When ZrAl2PbO6 (P-3m1, no. 164) is calculated with HISS+SOC, the computed minimum vertical band gap is 2.873 eV and the orientationally averaged effective hole mass (harmonic average) is 1.599 mₑ.
When a (110)-oriented film of Al2SbBi (with a thickness of about 9 Å) is calculated with HSE06 hybrid DFT, the computed minimum vertical band gap is 1.587 eV.
When the (11-20) surface of SrAg2Te2 (P-3m1) (9.3 Å film) is calculated with HISS, the computed minimum vertical band gap is 2.298 eV.
We ran HSE06+D3 on a two-dimensional structure of CdClI (P21/m, no. 11) (N = 3 layers) and found that its computed minimum vertical band gap is 3.666 eV.